Computed values

| formula | space group | system | theory | remark | maximum zone-center phonon frequency (no LO-TO splitting) [1/cm] |
|---|---|---|---|---|---|
| tetragonal ordered CaS0.25Se0.75 | P4/mmm | - | PET-OMAD-S (machine-learned potential) | without LO-TO splitting | 260 |
| rhombohedral F6 Na1 Rb2 Tl1 | R-3 | -2.25% biaxial strain in the (0001) plane, other dimensions held | r2SCAN | without LO-TO splitting | 513 |